Calculated properties

With PBEsol, we obtain for the B19′ NiTi (100) surface (slab thickness = 11.3 Å) a mean distance to the closest neighbouring atom of 2.464 Å, a separation of the film's two opposite outermost atomic planes of 9.855 Å and a minimum distance between any two atoms of 2.431 Å. With PBEsol, we obtain for the (11-20) surface of CoPt2Cu2 in R3m (4.0 Å film) a mean distance to the closest neighbouring atom of 2.466 Å, a separation of the film's two opposite outermost atomic planes of 2.658 Å and a minimum distance between any two atoms of 2.155 Å. Calculations on the Cr2Rh5 (001) surface in C2/c (slab thickness = 13.5 Å) with r2SCAN (remark: doubtful) yield a mean distance to the closest neighbouring atom of 2.563 Å, a separation of the film's two opposite outermost atomic planes of 13.15 Å and a minimum distance between any two atoms of 2.478 Å. Calculations on a (100)-oriented film of PdSb2Zr (thickness ≈ 8 Å, indices referred to the ordered cell, Bi substituted for the outermost Sb) with PBEsol yield a mean distance to the closest neighbouring atom of 2.804 Å, a vertical height h between the lowest and highest atoms of 7.151 Å and a substituent–host NN distance in the slab of 2.740 Å. With r²SCAN+D3(BJ), we obtain for a two-dimensional structure of MoS4Ta in Pc (thickness 1 layer) a mean distance to the closest neighbouring atom of 2.419 Å, a vertical height h between the lowest and highest atoms of 3.094 Å, an a-axis lattice constant of 5.644 Å and a b-axis lattice constant of 6.529 Å. With r²SCAN+D3(BJ), we obtain for a two-dimensional structure of PtS6V2 in C2/m (thickness 1 layer) a mean distance to the closest neighbouring atom of 2.343 Å, a vertical height h between the lowest and highest atoms of 3.515 Å, an a-axis lattice constant of 3.076 Å and a b-axis lattice constant of 17.72 Å. Calculations on a (110) film of Ti5Ru3 (about 9 Å thick, with Fe for the outermost Ru) with PBEsol yield a mean distance to the closest neighbouring atom of 2.444 Å, a vertical height h between the lowest and highest atoms of 6.353 Å and a substituent–host NN distance in the slab of 2.390 Å. With r2SCAN, we obtain for the As2SSc6 (010) surface in C2/m (slab thickness = 5.6 Å) a mean distance to the closest neighbouring atom of 2.622 Å, a separation of the film's two opposite outermost atomic planes of 4.000 Å and a minimum distance between any two atoms of 2.464 Å. With r2SCAN, we obtain for the GeSiZr4 (101) surface in P4/mcc (slab thickness = 6.2 Å) a mean distance to the closest neighbouring atom of 2.756 Å, a separation of the film's two opposite outermost atomic planes of 4.670 Å and a minimum distance between any two atoms of 2.666 Å. Calculations on the AlO6Ta2 (100) surface in P4_2/mnm (slab thickness = 4.6 Å) with r2SCAN yield a mean distance to the closest neighbouring atom of 1.849 Å, a separation of the film's two opposite outermost atomic planes of 4.611 Å and a minimum distance between any two atoms of 1.801 Å. With PBEsol, we obtain for the (110) surface of cotunnite (PbCl2) in Pnma (5.4 Å film) a mean distance to the closest neighbouring atom of 2.741 Å, a separation of the film's two opposite outermost atomic planes of 6.231 Å and a minimum distance between any two atoms of 2.688 Å. Calculations on the AsLi2NaO4 (010) surface in Pmn2_1 (slab thickness = 10.4 Å) with HSE06 yield a mean distance to the closest neighbouring atom of 1.809 Å, a separation of the film's two opposite outermost atomic planes of 8.442 Å and a minimum distance between any two atoms of 1.674 Å. Calculations on the Al2GeTe (110) surface in I-42d (slab thickness = 10.5 Å) with HSE06 yield a mean distance to the closest neighbouring atom of 2.511 Å, a separation of the film's two opposite outermost atomic planes of 9.277 Å and a minimum distance between any two atoms of 2.436 Å. Calculations on the Pd5Rh (101) surface in P4/mmm (slab thickness = 8.0 Å) with r2SCAN yield a mean distance to the closest neighbouring atom of 2.668 Å, a separation of the film's two opposite outermost atomic planes of 6.990 Å and a minimum distance between any two atoms of 2.617 Å. Calculations on the Al2Ga3P3Sb2 (100) surface in Imm2 (slab thickness = 8.1 Å) with HSE06 yield a mean distance to the closest neighbouring atom of 2.401 Å, a separation of the film's two opposite outermost atomic planes of 7.067 Å and a minimum distance between any two atoms of 2.324 Å. With HSE06, we obtain for the Bi2O2S3Sr2 (010) surface in C2/m (slab thickness = 5.9 Å) a mean distance to the closest neighbouring atom of 2.367 Å, a separation of the film's two opposite outermost atomic planes of 4.688 Å and a minimum distance between any two atoms of 2.026 Å.